First-principles data

| formula | system | method | remark | isotropic hyperfine coupling constant of ¹⁷⁷Hf [MHz] | ¹⁷⁷Hf anisotropic hyperfine parameter b (A∥ = a + 2b) [MHz] |
|---|---|---|---|---|---|
| monoclinic HfO₂ | Al on the Hf site next to S on the O site, charge 0, spin 1/2, on the O site with 3 Hf at a mean 2.08 Å, about C1 symmetry, nucleus: Hf with 7 O at 2.08 to 2.24 Å and 1 S at 3.02 Å, 3.02 Å from the atom with the most spin | PBEsol on HSE06 geometries | this charge is never the stable one; the isotropic part lacks core polarization | -9.40 | 0.23 |